Simulation summary

[DFT (PBEsol)] hexagonal ordered LaTe₀.₅S₀.₅ [P6₃/mmc, no. 194]: E_f = -1.93 eV per atom
[DFT (r2SCAN)] orthorhombic In₃SSbSe [Cmcm, no. 63]: E_f = -0.43 eV per atom